With HSE06 on r2SCAN geometries, we obtain for a Zn atom (bonded to 5 O; 3.35 Å from the defect) at interstitial H (charge +1; as a hydroxyl; nearest metals Zn at 2.3 Å, In at 2.7 Å, Zn at 2.8 Å, In at 2.9 Å and Zn at 3.0 Å) in amorphous ternary oxide containing indium and zinc in a mole ratio of 1 to 2 (remark: such values missed their lab check; a learned potential made the glass; includes a lasting rearrangement of the glass) a ⁶⁷Zn quadrupole coupling C_Q (eQV_zz/h) of -13.9 MHz.
Calculations on the bcc W Σ5 (310)[001] symmetrical tilt grain boundary containing N (interstitial, 1.26 solute atoms/nm²) with PBEsol + Landauer transport (remark: the same calculation in r2SCAN missed its lab check on pure metals' clean boundaries; may not be converged) yield a solute contribution to the specific grain boundary resistance of 0.11 fΩ m², a Sharvin-corrected specific resistance of 1.14 fΩ m², a mean reflection coefficient for electrons of 52.0 % and a Landauer–Büttiker conductance per unit area of 0.4567 ×10¹⁵ S/m².
With HSE06-D3(BJ)//r2SCAN+rVV10, we obtain for the etch step (*Ge)GeH3 + H2O(g) → *GeH + GeH3(OH)(g) (H2O breaking the last Ge-Ge back bond) on Ge(111), with one H on each top Ge atom (1.25 nm² cell) (remark: r2SCAN+rVV10 missed its lab check on barriers) a ΔE‡ relative to the adsorbed reactants of 1.65 eV, a barrier height relative to the separated reactants of 1.52 eV, a transition-state energy relative to the adsorbed products of 1.13 eV and an overall barrier height (greatest energy of any state above any preceding one, desorption steps included) of 1.65 eV.
With binary-encounter-Bethe (BEB) theory on Hartree-Fock orbitals with an ωB97M-V threshold, we obtain for gaseous SiF2(OH)2 (name: difluorodihydroxysilane) (remark: this method missed its lab check) a maximum total ionisation cross section by electron impact of 7.19 Å².
Calculations on a C atom (bonded to 3 H and C; one of 3 alike) of intact adsorbed (3-aminopropyl)triethoxysilane on amorphous SiO$_{2}$ bearing 4.1 fluorine atoms per square nanometer (θ = 0.69 nm⁻²) with r2SCAN on r2SCAN+rVV10 geometries (remark: one small patch, and a learned potential made the glass; the surface is metastable, as it has a lower form) yield a Bader effective charge of carbon in the ground state of 0.12 e, a Bader atomic charge q(C) in the core-hole final state, hole charge counted of -1.08 e, an adsorbate's uptake of Bader electrons in response to core ionisation (overstates the charge transfer) of 0.04 and a full span of initial-state C 1s XPS shifts within the set of like atoms (highest − lowest) of 0.07 eV.
Calculations on an O atom (bonded to Ga and As of the surface; accepting an H bond from O) of reacted H2O2 (split into H2O (on Ga) and O (on As and Ga)) on clean (110)-oriented GaAs surface (θ = 0.74 nm⁻²) with PBEsol ΔSCF on r2SCAN+rVV10 geometries (remark: its lab check passed, but had no case like this; other products may be lower) yield an O 1s core ionization energy (relative to the vacuum level of the surface with no adsorbate, calibrated using one experimental peak) of 535.29 eV.
Calculations on an ordered monolayer of the thiol C2H6S (R-SH → RS* + H*, R = ethyl, H* on a surface anion) on unfunctionalized GaN(10$\bar{1}$0) with rev-vdW-DF2 (remark: this kind of calculation missed its lab check) yield a surface density that minimises the energy per adsorbed molecule (2.43, 3.04 and 4.06 compared) of 3.04 molecules/nm².
With r2SCAN + Landauer transport, we obtain for fcc Al Σ5 (310)[001] symmetric tilt grain boundary with H segregant (interstitial, 3.96 solute atoms/nm²) (remark: this method missed its lab check on pure metals' clean boundaries; the solute changed the boundary's structure; may not be converged) a solute contribution to the specific grain boundary resistance of 0.075 fΩ m², a Sharvin-corrected specific resistance of 0.420 fΩ m², a mean reflection coefficient for electrons of 37.7 % and a Landauer–Büttiker conductance per unit area of 0.8965 ×10¹⁵ S/m².
With r2SCAN ΔSCF, we obtain for a Ga atom (with a share of the trapped electrons; neighbours O at 1.81, 1.85, 1.87 and 1.94 Å; nearest metal Ga at 2.77 Å; 3.61 Å from the defect) at an O vacancy (charge 0; the missing O was bonded to 3 Ga; nearest metals Ga at 2.1 Å, Ga at 2.1 Å, Ga at 2.3 Å, Ga at 3.0 Å and Ga at 3.2 Å) in a-Ga$_{2}$O$_{3}$ (remark: not checked against measurements; a learned potential made the glass) an E$_{B}$(Ga 2p) − ⟨E$_{B}$(Ga 2p, defect-free film)⟩ of -0.61 eV.
With DD-PBE0 on HSE06 geometries, we obtain for In$_{\mathrm{P}}$ in InP (charge +3, spin 1/2, about Cs symmetry, nucleus: P with 4 In at 2.49 to 2.57 Å, 4.51 Å from the atom with the most spin, mean of 2 alike) (remark: this charge is never the stable one) a spin density integrated over the atom's Voronoi cell of 0.048 electrons.
With HSE06 on r2SCAN geometries, we obtain for an O atom (bonded to 2 In and 1 Ga; to 2 In, 1 Ga and 1 Zn without the defect; 3.36 Å from the defect) at an O vacancy with one H 4.8 Å away (charge -1; as H on metal; the missing O was bonded to 1 In and 2 Zn; the metals nearest to the vacant site are In at 1.4 Å, Zn at 2.0 Å, Zn at 2.5 Å, Zn at 3.1 Å and Zn at 3.3 Å) in amorphous In-Ga-Zn oxide (In:Ga:Zn = 1:1:2) (remark: such values missed their lab check; a learned potential made the glass; metals trap two of the electrons, and in HSE06 such forms are almost never as stable as charge +1) a ¹⁷O quadrupolar coupling constant C_Q of 4.42 MHz.
Calculations on gaseous Pt(SiF2CH3)(CH3)2Cp with ωB97X-D3(BJ) yield a permanent dipole moment of 3.46 D.
Calculations on the B$_{\mathrm{Mg}}$-V$_{\mathrm{O}}$ associate in MgO (charge +2, spin 1/2, about Cs symmetry, nucleus: O with 6 Mg at 2.08 to 2.13 Å, 3.67 Å from the atom with the most spin) with r2SCAN on HSE06 geometries yield a C$_{Q}$(¹⁷O) of -0.64 MHz and a spin density integrated over the atom's Voronoi cell of 0.018 electrons.
With r2SCAN with HSE06 band edges, we obtain for Sr$_{\mathrm{Hf}}$ in zircon-type HfSiO$_{4}$ (remark: a further charge may be stable) a highest thermodynamically stable charge state of 0.00 e and a lower end of the stable charge-state range of -2 e.
With r2SCAN on r2SCAN+rVV10 geometries, we obtain for a surface N atom (bonded to 5 Ta, and to Hf of the adsorbate; 0.5 Å below the adsorbate-free surface's top heavy atom) beside intact adsorbed HfI4 on bare cubic TaN(100), distorted (coverage 0.65 per nm²) (remark: the thin slab distorts; the surface is metastable, as it has a lower form) a Bader effective charge of nitrogen in the ground state of -1.84 e and a Bader atomic charge q(N) in the core-hole final state, hole charge counted of -1.50 e.
With r2SCAN meta-GGA, we obtain for anatase TiO$_{2}$:Ta (I41/amd) with Ta_Ti on 6.25% of Ti sites, 1.8×10²¹ cm⁻³ (neutral dopants in a periodic supercell, undoped r2SCAN lattice parameters) (remark: the same calculation in HSE06 missed its lab check) a relative shift in the optical (conductivity) effective mass caused by the spin–orbit interaction (undoped host, rigid-band model, matched electron concentration) of 0.0 %.
Calculations on Ga$_{\mathrm{i}}$ in MoSi$_{2}$ (No. 139) with PBEsol on r2SCAN geometries (remark: not checked against measurements; may not be converged with the cell's size; it pushes an atom of Si off its site) yield a dissolution energy of Ga, referenced to bulk Ga of 5.45 eV.
With RPBE on r2SCAN geometries, we obtain for vacancy-mediated cadmium diffusion in Ni$_{2}$Al$_{3}$ (No. 164) (substitutional on the Al site, paired with an Al vacancy, chemical potentials limited by the elemental phases or spontaneous vacancy formation, competing compounds neglected) (remark: the same calculation in r2SCAN missed its lab check; an upper bound; diffusion in real samples may be far faster) an activation energy of diffusion with equilibrium vacancies, Ni-rich of 2.43 eV and an activation energy of diffusion with equilibrium vacancies, Al-rich of 3.42 eV.
With rev-vdW-DF2, we obtain for I substituting for one Si atom at a depth of 4.6 Å in Si/Ti-terminated C54-TiSi$_{2}$(131) (a < b < c setting) (remark: this method missed its lab check on pure metals) a substitution energy ΔE$_{sub}$ (I source: HI gas minus 0.5 H$_{2}$, Si sink: solid Si) of 2.02 eV.
Calculations on gaseous MnBr(CO)4 (name: bromotetracarbonylmanganese) with binary-encounter-Bethe (BEB) theory on G0W0 levels//ωB97X-D3(BJ) (remark: not checked against measurements) yield a maximum total ionisation cross section by electron impact of 19.5 Å² and an electron energy at which the ionization cross section peaks of 89 eV.
Calculations on the product complex of the gas-phase ligand exchange RuF5 + TiCl4 → RuClF4 + TiCl3F (quartet) with ωB97X-D3(BJ) yield an entropy difference ΔS vs. free reactants (298 K, 1 bar) of -159.5 J/(mol K), a bond length d_Ru–Cl of the additional bond between the two reacting species of 2.39 Å, a Ru–Cl Mayer BO (additional inter-reactant bond) of 0.65, a bond length d_F–Ti of the additional bond between the two reacting species of 2.01 Å, a F–Ti Mayer BO (additional inter-reactant bond) of 0.36 and a net Hirshfeld charge on the first reactant moiety of -0.19 e.
With RPBE on r2SCAN+rVV10 geometries, we obtain for one Zr atom on free-standing monolayer 1T-PtSe2 with two Se vacancies, one in each face and as close as they can be (remark: the same calculation in r2SCAN+rVV10 missed its lab check; at its deepest site the atom has taken the place of one Pt, which it pushed off; a lower state that displaces an atom of the sheet isn't counted) a depth of the deepest binding site below the free-atom energy (positive if bound) of 7.33 eV and a most favourable site energy, adatom on the perfect sheet taken as zero of -4.04 eV.
With rev-vdW-DF2, we obtain for the reaction CH3CH2I* → C2H5* + I* on Mo(110) precovered with 5.3 I per nm² (1.12 nm² cell) (remark: this method missed its lab check on clean surfaces' barriers; any barrier to entering the layer is left out) an energy of the activated complex relative to the reactant in the gas phase of -0.16 eV.
Calculations on an added Mg atom in a-ZrB$_{2}$ (initial guess: largest voids, structure relaxed, mean across sites) with RPBE on r2SCAN geometries (remark: not checked against measurements; a learned potential made the glass) yield an E$_{sol}$ (ref. bulk Mg) of 1.21 eV.
With rev-vdW-DF2, we obtain for an ordered monolayer of the alkyne C8H6 (R-C≡CH → RCC* + ½ H2, R = phenyl) on bare Co(0001) (4.76 molecules per nm², 2 per cell) (remark: not checked against measurements; uncertain by about 0.2 μB) a change in spin moment of the ferromagnetic slab upon adsorption of -1.9 μB per molecule.
Calculations on AlH(CH$_{3}$) coadsorbed with a pre-existing Cp adlayer (3.7 per nm²) on Al/Ni-terminated NiAl(110) (simulation cell of 1.64 nm² in the surface plane) with RPBE//rev-vdW-DF2 (remark: the same calculation in rev-vdW-DF2 missed its lab check on clean surfaces) yield a formation energy relative to Al(s) and CH$_{4}$(g) of 0.73 eV.
Calculations on the H$_{2}$O* → OH* + H* step on PtSi(011) with Si termination, axes b < a < c, and 7.6 O per nm² preadsorbed (simulation cell of 1.58 nm² in the surface plane) with harmonic transition-state theory on r2SCAN+rVV10//rev-vdW-DF2 (remark: the same calculation in rev-vdW-DF2 missed its lab check on clean surfaces' barriers; the layer has a lower arrangement that the search missed; the surface itself rearranges; counts from the reactant's rearranged layer; may include a further rebuilding of the surface; any barrier to entering the layer is left out; may be too fast, as any rise to the separated fragments isn't counted) yield a log10 of the reactive sticking coefficient at 300 °C, neglecting site blocking by the layer of -0.1.
Calculations on a dangling bond on a Ge atom back-bonded to three Ge atoms, with Cl added, near the interface between GeO$_{2}$ and Ge(001) (1.5 Å deep in Ge, measured from interface 2) with HSE06 hybrid DFT (remark: one site in one model; shallow levels aren't counted; a lower structure may be missing) yield a stable charge state throughout the Ge band gap of 0.00 e.
Calculations on an In atom (bonded to 5 O; 2.48 Å from the defect) at interstitial H (charge -1; as H on metal; nearest metals Ga at 1.5 Å, In at 2.5 Å, Ga at 2.8 Å, Ga at 2.9 Å and Ga at 3.2 Å) in amorphous ternary oxide containing indium and gallium in a mole ratio of 1 to 5 with r2SCAN meta-GGA (remark: not checked against measurements; a learned potential made the glass; usually not the lowest form at this charge; without the cell's charged background, about 0.2 eV higher per unit of positive charge; with the core hole its sign may differ) yield an initial-state In 1s core-level binding energy shift relative to the In average in the defect-free film of 0.09 eV and an In 1s BE shift (initial state only, same atom, defective minus pristine) of -0.14 eV.
With r2SCAN meta-GGA, we obtain for an In atom (bonded to 5 O; to 6 O without the defect; 3.75 Å from the defect) at an O vacancy (charge +2; the missing O was bonded to 3 In; nearest metals In at 2.3 Å, In at 2.3 Å, In at 2.6 Å, In at 3.0 Å and In at 3.5 Å) in a-In$_{2}$O$_{3}$ (remark: such values missed their lab check, which had only other elements; a learned potential made the glass; includes a lasting rearrangement of the glass) a C_Q(¹¹⁵In) of 289 MHz and an EFG asymmetry parameter η of 0.49.
With r2SCAN meta-GGA, we obtain for rhenium impurity on a silicon site at a pure-edge Lomer dislocation in Si (No. 227) (Burgers vector 1/2⟨110⟩, line along ⟨110⟩, glide plane (001), core structure: 5/7 ring, one defect per 15.4 Å of line) (remark: the crystal between the cell's cores is strongly sheared) a shortest interatomic distance to Re at the core in charge state -1 of 2.30 Å, a Löwdin Q(Re), core site, charge state -1 of 0.09 e, a core-centre distance of the minimum-energy site, charge -1 of 5.2 Å and an excess Voronoi volume of its most stable site in the clean dislocation core, for charge state -1 of -0.7 %.
With TASK, we obtain for Sn substituting for In near the a-HfO$_{2}$/a-In$_{3}$GaZn$_{2}$O$_{8}$ interface (1.8 Å from interface 2 in a-In$_{3}$GaZn$_{2}$O$_{8}$, coordinated by 6 O) (remark: one site in one model; shallow levels aren't counted) a stable defect charge from VBM to CBM of amorphous In$_{3}$GaZn$_{2}$O$_{8}$ of 1 e.